Q: What does r2SCAN give for Ga2 Sr1 (0001) (P6/mmm, No. 191) (remark: on the Sr side of (0001), next to Sr)?
A: The transition-state energy ETS for dissociative adsorption of H2 (r²SCAN) is 0.00 eV and the DFT-r2SCAN energy of side-by-side H2 dissociation products is -1.47 eV.

Q: What does r2SCAN give for Fe1 Mo5 Ta6 (001) (Immm, No. 71) (remark: on the TaMo side of (001), next to Mo)?
A: The transition-state energy ETS for dissociative adsorption of H2 (r²SCAN) is -0.51 eV.